DFT results

When a 4-monolayer MoS$_2$ film stacked AbA, CaC, BcB, CbC from bottom to top (sites lettered from the bottom, anions in capitals) is calculated with rev-vdW-DF2 (remark: not checked against measurements), the V_2 − V_1 (mean electrostatic potential at each layer's atoms, layers numbered from the bottom) is 71.3 mV, the V_3 − V_2 (mean electrostatic potential at each layer's atoms, layers numbered from the bottom) is 61.7 mV and the V_4 − V_3 (mean electrostatic potential at each layer's atoms, layers numbered from the bottom) is -9.0 mV.
We ran rev-vdW-DF2 on a 4-layer stack of WSe2 in AbA BcB CaC AbA stacking (sites lettered from the bottom, anions in capitals) (remark: not checked against measurements) and found that its V_2 − V_1 (mean electrostatic potential at each layer's atoms, layers numbered from the bottom) is -42.8 mV, its V_3 − V_2 (mean electrostatic potential at each layer's atoms, layers numbered from the bottom) is -53.5 mV and its V_4 − V_3 (mean electrostatic potential at each layer's atoms, layers numbered from the bottom) is -62.2 mV.
We ran r2SCAN+rVV10 on 4L WS$_2$ (AbA/BcB/CbC/BcB) (sites lettered from the bottom, anions in capitals) (remark: not checked against measurements) and found that its V_2 − V_1 (mean electrostatic potential at each layer's atoms, layers numbered from the bottom) is -47.0 mV, its charge transfer (CT) in electrons from lower layer 1 to upper layer 2 is 1.62 ×10¹² cm⁻², its V_3 − V_2 (mean electrostatic potential at each layer's atoms, layers numbered from the bottom) is -0.6 mV, its charge transfer (CT) in electrons from lower layer 2 to upper layer 3 is -0.02 ×10¹² cm⁻², its V_4 − V_3 (mean electrostatic potential at each layer's atoms, layers numbered from the bottom) is -6.9 mV and its charge transfer (CT) in electrons from lower layer 3 to upper layer 4 is 0.06 ×10¹² cm⁻².
We ran rev-vdW-DF2 on a 4-layer stack of InSe in AbbA CaaC AbbA BccB stacking (sites lettered from the bottom, anions in capitals) (remark: not checked against measurements) and found that its V_2 − V_1 (mean electrostatic potential at each layer's atoms, layers numbered from the bottom) is 31.9 mV, its V_3 − V_2 (mean electrostatic potential at each layer's atoms, layers numbered from the bottom) is -9.3 mV and its V_4 − V_3 (mean electrostatic potential at each layer's atoms, layers numbered from the bottom) is -29.1 mV.
When a stack of α-In2Se3-type Ga2Se3 (fourfold side up), α-In2Se3-type Ga2Se3 (fourfold side down) and α-In2Se3-type Ga2Se3 (fourfold side down) (bottom to top) in AcBbA BcCaB CaAbC stacking (sites lettered from the bottom, anions in capitals) is calculated with r2SCAN+rVV10 (remark: not checked against measurements; rough, as the gap is nearly or fully closed), the V_2 − V_1 (mean electrostatic potential at each layer's atoms, layers numbered from the bottom) is 9.3 mV, the charge transfer (CT) in electrons from lower layer 1 to upper layer 2 is 0.18 ×10¹² cm⁻², the V_3 − V_2 (mean electrostatic potential at each layer's atoms, layers numbered from the bottom) is -1175.2 mV and the charge transfer (CT) in electrons from lower layer 2 to upper layer 3 is -2.73 ×10¹² cm⁻².
We ran optB86b-vdW on a 4-layer stack of H-MoTe2 in AbA BcB CaC AcA stacking (sites lettered from the bottom, anions in capitals) (remark: not checked against measurements) and found that its V_2 − V_1 (mean electrostatic potential at each layer's atoms, layers numbered from the bottom) is -46.7 mV, its V_3 − V_2 (mean electrostatic potential at each layer's atoms, layers numbered from the bottom) is -54.8 mV and its V_4 − V_3 (mean electrostatic potential at each layer's atoms, layers numbered from the bottom) is -10.8 mV.
When 4-layer MoSe$_2$ with AbA BaB AcA CaC stacking (sites lettered from the bottom, anions in capitals) is calculated with r2SCAN+rVV10 (remark: not checked against measurements), the V_2 − V_1 (mean electrostatic potential at each layer's atoms, layers numbered from the bottom) is 7.0 mV, the charge transfer (CT) in electrons from lower layer 1 to upper layer 2 is -0.10 ×10¹² cm⁻², the V_3 − V_2 (mean electrostatic potential at each layer's atoms, layers numbered from the bottom) is -47.8 mV, the charge transfer (CT) in electrons from lower layer 2 to upper layer 3 is 1.52 ×10¹² cm⁻², the V_4 − V_3 (mean electrostatic potential at each layer's atoms, layers numbered from the bottom) is -8.7 mV and the charge transfer (CT) in electrons from lower layer 3 to upper layer 4 is 0.08 ×10¹² cm⁻².
We ran optB86b-vdW on a 3-layer stack of MoSi2N4 in AbBcBbA CaAbAaC AcCbCcA stacking (sites lettered from the bottom, anions in capitals) (remark: not checked against measurements) and found that its V_2 − V_1 (mean electrostatic potential at each layer's atoms, layers numbered from the bottom) is -128.8 mV and its V_3 − V_2 (mean electrostatic potential at each layer's atoms, layers numbered from the bottom) is -3.8 mV.